With PBEsol, we obtain for Ni substituting for Ta at a ⟨100⟩ edge dislocation in elemental tantalum (Ta) [Im-3m] (Burgers vector b = ⟨100⟩, ξ = ⟨011⟩, glide on (011), linear defect density of 1 per 9.3 Å) a dNN(Ni) in the bulk of 2.79 angstrom and a q_Löwdin(Ni), bulk of 0.50 e.